Sr₂CoCuP₂ (112̄0) surface (P6̄m2, hexagonal), 7.8 Å slab by HSE06 => electron affinity 2.3 eV
ordered LiBa₀.₅Sr₀.₅Bi (112̄0) surface (P3̄m1, trigonal), 9.9 Å slab by r2SCAN => electron affinity 2.4 eV
Pb₆S₂SeTe₃ (010) surface (C2/m, monoclinic), 13.2 Å slab by r2SCAN+rVV10 => electron affinity 3.6 eV
Hf2TiO6 (P42/mnm), (001) surface, 4.7 Å film by r2SCAN => electron affinity 1.8 eV
ordered InP₀.₇₅As₀.₂₅ (112̄0) surface (R3m, rhombohedral), 4.2 Å slab by HSE12 => electron affinity 3.3 eV
ordered AlP₀.₅As₀.₅ (112̄0) surface (R3̄m, rhombohedral), 7.2 Å slab by r2SCAN+D4 => electron affinity 4.8 eV
BaPb2F5I (P4/nmm), (100) surface, 6.0 Å film by PBEsol => electron affinity 3.3 eV
silver(I) nitrate (001) surface (P2₁2₁2, orthorhombic), 20.4 Å slab by HSEsol => electron affinity 3.9 eV
Fr₂AsOF₅ (100) surface (I4mm, tetragonal), 6.4 Å slab by LDA => electron affinity 2.5 eV
In₂AlNP₂ (010) surface (Imm2, orthorhombic), 7.9 Å slab by HSE06 => electron affinity 4.0 eV
Mg2Zn3S2Te3 (R3m), (11-20) surface, 4.2 Å film by r2SCAN => electron affinity 2.9 eV
Sr₄Bi₂O (100) surface (I4mm, tetragonal), 5.0 Å slab by PBEsol => electron affinity 1.9 eV
Cs₂RuO₂Cl₄ (100) surface (I4/mmm, tetragonal), 3.6 Å slab by PBEsol => electron affinity 4.8 eV
SbAsO₃, neutral Sb-site vacancy in a sheet, supercell of 30 atoms by r2SCAN (remark: doubtful) => electron affinity 5.7 eV
Ba₂ThAg₂Se₅ (010) surface (C2/m, monoclinic), 4.3 Å slab by PBEsol => electron affinity 2.8 eV
WMoVSe6, sheet by r2SCAN+rVV10 => electron affinity 5.2 eV
RbMgSbBr₆ (112̄0) surface (P312, trigonal), 3.5 Å slab by PBEsol+D3 (remark: doubtful: the cell's symmetry or starting geometry may have kept it from a lower structure) => electron affinity 4.0 eV
AuPS₂, neutral P-site vacancy in a sheet, supercell of 32 atoms by PBEsol (remark: doubtful) => electron affinity 5.3 eV
AgBSe₂, substitutional Ga on the B site in a sheet, 1 out of 8 by HSE06 (remark: doubtful) => electron affinity 3.6 eV
CdHfF₆ (001) surface (Fm3̄m, cubic), 8.4 Å slab by HISS+SOC => electron affinity 3.7 eV
mercuric sulfide (100) surface (Pmn2₁, orthorhombic), 3.8 Å slab by HSEsol => electron affinity 4.0 eV
HfSn₂Se₆ (P3̄1m, trigonal), two-dimensional structure, 1-layer by mTASK => electron affinity 5.2 eV
ZrSnS₄ (100) surface (P2₁, monoclinic), 6.2 Å slab by HSE12 => electron affinity 4.8 eV
orthorhombic vanadia (100) surface (Pmmn, orthorhombic), 8.8 Å slab by PBEsol => electron affinity 5.7 eV; vs measured: V2O5 (Pmmn): electron affinity 6.46 eV
Sn₃TeSe₈ (R3̄m, rhombohedral), two-dimensional structure, 2 monolayers by rVV10 => electron affinity 5.8 eV
MgPb2S3 (Immm), (001) surface, 12.2 Å film by PBEsol => electron affinity 3.4 eV
NbSn₃S₈, two-dimensional structure by PBEsol (remark: doubtful: the k-points may have missed a band edge, or a crossing of bands) => electron affinity 5.7 eV
PbSnS₂, film, in (101̄0) orientation,, roughly 8 Å in thickness, a {211} face of the cubic parent, outermost lead substituted with zinc by HSE06 => electron affinity 4.0 eV
Sr₂CuGe₂O₇ (100) surface (P4̄2₁m, tetragonal), 8.3 Å slab by r2SCAN+D3(BJ) => electron affinity 3.7 eV
SrNiF₆ (112̄0) surface (R3̄m, rhombohedral), 3.6 Å slab by PBEsol+U => electron affinity 6.9 eV
gallium orthotantalate (100) surface (I4₁md, tetragonal), 9.8 Å slab by r2SCAN+D3(BJ)-ATM => electron affinity 5.3 eV
K2CdSbH (P21/m), (010) surface, 4.8 Å film by PBEsol => electron affinity 1.5 eV